First-principles data

With r2SCAN+rVV10, we obtain for Ba1 N2 Ti1 (space group Pbca, #61) a density of 5.27 g/cm³, an energy above competing phases of 48 meV/atom and a cohesive energy of 5.73 eV/atom. With r2SCAN+U, we obtain for Sr2FeTiO6 (space group R-3m) a density of 5.33 g/cm³, an energy above competing phases of 12 meV/atom and a states at Fermi level of 0.03 per eV per atom. Calculations on Sn<sub>4</sub>CdLi<sub>8</sub>Te<sub>3</sub>S<sub>10</sub> (space group C2) with DFT-r2SCAN yield a density of 3.51 g/cm³, an energy above competing phases of 15 meV/atom and a cohesive energy of 3.37 eV/atom. With DFT-r2SCAN, we obtain for InTaN2 (space group P63/mmc) a density of 11.72 g/cm³, an energy above competing phases of 408 meV/atom and a cohesive energy of 5.42 eV/atom. With DFT-r2SCAN, we obtain for Au<sub>5</sub>Ba<sub>2</sub>Cs (space group Cmcm) a density of 9.46 g/cm³, a cohesive energy of 3.40 eV/atom and a states at Fermi level of 0.267 per eV per atom. With r2SCAN+rVV10, we obtain for NaSbO2(OH)2 (space group P21/c) a density of 4.39 g/cm³, an energy above competing phases of 57 meV/atom and a cohesive energy of 3.99 eV/atom. Calculations on MgZr16CdC8Te6 (space group Pm) with DFT-r2SCAN yield a density of 6.97 g/cm³, a cohesive energy of 6.18 eV/atom and a states at Fermi level of 0.269 per eV per atom. With r2SCAN+rVV10, we obtain for MgCuCsTe<sub>2</sub> (space group I-4m2) a density of 5.12 g/cm³, an energy above competing phases of 13 meV/atom and a cohesive energy of 3.25 eV/atom. With DFT-r2SCAN, we obtain for AcSn3 (space group I4/mmm) a density of 8.01 g/cm³, a cohesive energy of 3.81 eV/atom and a states at Fermi level of 0.596 per eV per atom. Calculations on MnCo5Al6 (space group Cmmm) with DFT-r2SCAN yield a density of 6.03 g/cm³, an energy above competing phases of 33 meV/atom, a cohesive energy of 4.50 eV/atom and a states at Fermi level of 0.24 per eV per atom. With r2SCAN+rVV10, we obtain for Cu<sub>3</sub>La<sub>3</sub>As<sub>4</sub> (space group I-43d) a density of 7.26 g/cm³, an energy above competing phases of 95 meV/atom and a cohesive energy of 4.78 eV/atom. With DFT-r2SCAN, we obtain for MgSbF<sub>5</sub> (space group P4/n) a density of 3.61 g/cm³, an energy above competing phases of 117 meV/atom and a cohesive energy of 4.18 eV/atom.